Simulation summary

formula  symmetry  case  theory  remark  net spin magnetic moment per cell [μ_B]  largest local spin magnetic moment μ$_{spin}$ [μ_B]
tetragonal Na$_3$S$_4$Ta  I$\bar{4}$2m, no. 121  Na-site Cd (CdNa) (site 1 of 2), site fraction 1/15  DFT (LDA)  doubtful: the moment doesn't fit the electron count, so bands are partly filled on this k-mesh  0.669  0.137
orthorhombic ordered Mg$_{0.75}$Zn$_{0.25}$O  Imm2, no. 44  neutral Zn monovacancy (VZn), 32-atom simulation cell  vdW-DF2  doubtful: the moment doesn't fit the electron count, so bands are partly filled on this k-mesh  1.853  0.232